Computed values

| Compound | System | Functional | Remark | Result |
|---|---|---|---|---|
| GaAs (F-43m) with Ca on 1.56% of the Ga sites (3.4×10²⁰ cm⁻³) | periodic array of neutral dopants, at the undoped r2SCAN lattice, site symmetry -43m | r2SCAN | not checked against measurements | mean NN distance dNN of Ca 2.724 Å; off-site displacement of the calcium atom 0.00 Å; average first-shell distance around the replaced atom in the undoped lattice 2.454 Å |
| HBr/RuO2(110), clean surface | coverage 0.85 per nm², reacted: split into Br (on Ru) and H (on O), 1 Br-H bond opened | r2SCAN+rVV10 | the slab's magnetism is unchecked; the slab's magnetism is probably much exaggerated | q_Bader(adsorbate), summed over its original atoms 0.16 e; work function change upon adsorption 0.30 eV; absolute net spin population of the adsorbate from Hirshfeld analysis 0.07 Bohr magnetons |
| elementary step SiCl2I2* → SiClI2* + Cl* on the Si-terminated (210) surface of HfSi (cell with b < c < a) | - | optB88-vdW//rev-vdW-DF2 | not checked against measurements; a pose with a barely broken bond is lower | ΔE of reaction with adsorbates at infinite separation -1.20 eV |
| amorphous 2:1:2 indium-gallium-zinc oxide | Ga atom (bonded to 5 O; 3.69 Å from the defect) at interstitial H (charge +1; as a hydroxyl; nearest metals Ga at 2.4 Å, Zn at 2.4 Å, Ga at 2.9 Å, Zn at 3.0 Å and In at 3.3 Å) | r2SCAN | such values missed their lab check; a learned potential made the glass | ⁷¹Ga quadrupole coupling C_Q (eQV_zz/h) -19.0 MHz; electric field gradient asymmetry parameter 0.71 |
| dissociation of adsorbed CH3OH into adsorbed CH3O and H on the Si/Ti-terminated Ti5Si3(0001) surface | - | harmonic transition-state theory on RPBE//rev-vdW-DF2 | the program warned about an electronic state; the saddle is mainly another motion than the bond's breaking | log10 of the forward rate coefficient in s⁻¹ at 200 °C 9.4; log10 of the forward rate coefficient in s⁻¹ at 300 °C 9.9; log10 of the forward rate coefficient in s⁻¹ at 400 °C 10.3; common logarithm of the rate constant of the back reaction in s⁻¹ per site, at 300 °C and unit coverages -11.9; log10 of the reaction probability per incident gas molecule at 300 °C -2.2 |
| one Pb atom on a substrate-free 1T-HfSe2 single layer with an isolated Se vacancy in the upper atomic plane of Se | - | RPBE on r2SCAN+rVV10 geometries | not checked against measurements; may not be converged; assumes that the spin changes freely | out-of-plane diffusion barrier across the sheet from the top side, from the landing site 3.81 eV; Ea for penetration of the sheet from below, from the landing site 2.71 eV |
| otherwise bare Ge(001)-(2×1) | reaction CH3* + H* → CH4(g) (recombinative desorption) at neighbouring atoms of two dimers in one row (Ge-CH3 and Ge-H), A = 2.56 nm² per surface cell | transition-state theory on HSE06-D3(BJ)//r2SCAN+rVV10 | r2SCAN+rVV10 missed its lab check on barriers | decadic logarithm of the kinetic constant for passing over the barrier, k in s⁻¹, at 300 °C -10.3; decadic logarithm of the kinetic constant for passing over the barrier, k in s⁻¹, at 400 °C -6.8; decadic logarithm of the kinetic constant for passing over the barrier, k in s⁻¹, at 500 °C -4.2 |
| step CH3N(CH)CH3* → N(CH3)2* + CH* on the θ phase of CuAl2, (101) facet, Al/Cu-terminated | - | RPBE//rev-vdW-DF2 | - | activation energy (Ea) relative to the adsorbed reactant state 0.79 eV |